## single gold adatom at a close-packed step of V(110)
DFT-PBEsol results
nearest-neighbour distance to V at the foot of the step: 2.56 angstrom
Bader net atomic charge at the bottom of the step: -0.93 e
absolute Hirshfeld spin magnetic moment at the base of the step: 0.00 μB